Computed values

At the r²SCAN on HSE06 geometries level, a defect pair of an yttrium substitutional on aluminum and an yttrium substitutional on aluminum (Y_Al–Y_Al) in aluminum nitride (charge -1, spin 1/2, about Cs symmetry, nucleus: Al with 4 N at 1.86 to 1.94 Å, 3.08 Å from the atom with the most spin) (remark: the sign means little, as η is near 1) shows an e²qQ/h of ²⁷Al of -3.94 MHz.